DFT results

According to PBEsol, KRbTiBrCl5 (space group Imm2) (remark: doubtful: the cell and its end members may not have kept one structure) has an energy of mixing ΔE_mix (reference states: Rb₂TiBrCl₅ and K₂TiBrCl₅, both in space group I4mm) of 0.517 meV per atom.